First-principles data

Calculations on GeGa2O4 [Ama2] (+2% biaxial strain in the (010) plane) with DFT (r2SCAN) (remark: without LO-TO splitting) yield a highest zone-center phonon of 877 cm-1.
With SevenNet-l3i5 (machine-learned potential), we obtain for rock-salt ScSe (+0.75% biaxial strain in the (110) plane) (remark: without LO-TO splitting) a highest zone-center phonon of 230 cm-1.
Calculations on Al$_2$Se$_5$ [C2/m, no. 12] (-3% uniaxial strain along [010]) with SevenNet-0+D3(BJ) (machine-learned potential) (remark: without LO-TO splitting) yield a highest zone-center phonon of 406 cm-1.
With DFT (r2SCAN), we obtain for Hg$_2$Zn$_2$SeTe$_3$ [P3m1, no. 156] (-2.4% biaxial strain in the (10-10) plane, other dimensions held) (remark: without LO-TO splitting) a highest zone-center phonon of 199 cm-1.
Calculations on Ca$_3$AsBrCl$_2$ [P4/mmm, no. 123] with GAM (remark: without LO-TO splitting) yield a highest zone-center phonon of 226 cm-1.
With PET-OMat-S (machine-learned potential), we obtain for SrCaIr2Fe2Si4 [C222] (remark: without LO-TO splitting) a highest zone-center phonon of 432 cm-1.
Calculations on TiHf$_2$Se$_3$Te$_3$ [P3m1, no. 156] (at 1.5 GPa) with rVV10 (remark: without LO-TO splitting) yield a highest zone-center phonon of 256 cm-1.
Calculations on Pd$_2$Ba [P6/mmm, no. 191] with DFT (LDA) (remark: without LO-TO splitting) yield a highest zone-center phonon of 229 cm-1.
Calculations on CrGeN2 [P63/mmc] with hybrid DFT (HSE06) (remark: without LO-TO splitting) yield a highest zone-center phonon of 803 cm-1.
Calculations on Cd$_5$HgS$_3$Se$_3$ [P3m1, no. 156] with DFT-PBEsol (remark: without LO-TO splitting) yield a highest zone-center phonon of 284 cm-1.
With rVV10, we obtain for Bi$_2$Sr$_3$Se$_6$ [R$\bar{3}$m, no. 166] (-0.5% uniaxial strain along [1-100]) (remark: without LO-TO splitting) a highest zone-center phonon of 191 cm-1.
With r²SCAN+D3(BJ)-ATM, we obtain for NaLi2PBr6 [R-3] (remark: without LO-TO splitting) a highest zone-center phonon of 341 cm-1.
With DFT (LDA), we obtain for NaGeP [R3m, no. 160] (remark: without LO-TO splitting) a highest zone-center phonon of 370 cm-1.
With SevenNet-0 (machine-learned potential), we obtain for Nb$_2$BaNaO$_6$ [P4/mmm, no. 123] (remark: without LO-TO splitting) a highest zone-center phonon of 639 cm-1.
With hybrid DFT (HSE06), we obtain for Al$_3$B$_2$As$_5$ [Imm2, no. 44] (remark: without LO-TO splitting) a highest zone-center phonon of 618 cm-1.
Calculations on hexagonal diamond Sn [P63/mmc] (-1.5% biaxial strain in the (0001) plane) with vdW-DF2 (remark: without LO-TO splitting) yield a highest zone-center phonon of 168 cm-1. Measurements on unstrained Sn (β-Sn, I41/amd) find a highest zone-centre phonon of 132.5 cm⁻¹ (Γ5 mode, neutron scattering).